Simulation summary

Compound  Space group  Method  Electron mass (in the ab plane) [m_e]  Electron mass (along c) [m_e]
Pb3Mn5V2O16  No. 164  r2SCAN+U  0.97  9.1